α-quartz SiO<sub>2</sub> (space group P3<sub>2</sub>21), Ag on the Si site, q = -1 | r²SCAN | Bader charge of O (mean over 4 atoms 2.0 Å from the defect's centre): -1.31 e | Bader charge of Si (mean over 2 atoms 3.1 Å from the defect's centre): 3.21 e | Bader charge of Si (mean over 2 atoms 3.3 Å from the defect's centre): 3.21 e | Bader charge of O (mean over 2 atoms 3.5 Å from the defect's centre): -1.61 e | Bader charge of O (mean over 2 atoms 3.6 Å from the defect's centre): -1.61 e | Bader charge of O (mean over 2 atoms 3.9 Å from the defect's centre): -1.62 e